Computed values

[PBEsol] PdRh3 (P4/mmm, #123), iridium substituting for rhodium (Ir_Rh) (next to 12 Rh), substituted fraction x = 1/24: DOS near E_F (about ±0.4 eV) = 1.421 states/eV per atom